Computed values

CoSi2 [#225] (fluorite structure, [111] tension at a constant hydrostatic pressure of 8 GPa, other stress components relaxed, stress and strain relative to the hydrostatic state) was studied in r2SCAN meta-GGA (remark: the structure may change to another form before the highest stress), where its lateral strain normal to both the tensile axis and [1-10] at 10% elongation equals -3.1 %, its lateral strain normal to both the tensile axis and [1-10] at 12.5% elongation equals -3.7 %, its lateral strain normal to both the tensile axis and [1-10] at 15% elongation equals -4.2 %, its lateral strain normal to both the tensile axis and [1-10] at 17.5% elongation equals -4.6 %, its lateral strain normal to both the tensile axis and [1-10] at 20% elongation equals -5.0 % and its lateral strain normal to both the tensile axis and [1-10] at 22.5% elongation equals -5.5 %. The reaction Si-O + HF → Si-F + H-O of one molecule with one Si-O bond in CH2-bridged OSG (SiCOH) with CH2 at 25% of the bridging sites (modeled as Si32C16O48H32) (single typical site: bond length 1.63 Å, Si under attack with 4 O neighbors, departing O with 2 Si neighbors and a bond angle of 144°) was studied in r2SCAN on r2SCAN+rVV10 geometries (remark: not checked against measurements; the glass is a bond-switching model), where its reactant complex energy with respect to the isolated molecule and the empty glass equals -0.40 eV.